TaMo (102) in No. 129 / DFT (r2SCAN) / E_surf 2.88 J/m^2
CsMnBi in No. 129 / r²SCAN+rVV10 / formation energy -0.40 eV per atom